DFT results

crystal	symmetry	theory	E_form [eV per atom]
CaNiScO4	P2/c	r2SCAN+U	-2.68